Si: silicon with 1 As added and 3 Si removed, in charge state −2, structure 87ce25; r²SCAN; energy from the start: -1.04 eV
HfO2: the (−111) surface of monoclinic HfO2 with 2 F and 1 H added, structure 578a79; PBEsol; energy from the start: -1.76 eV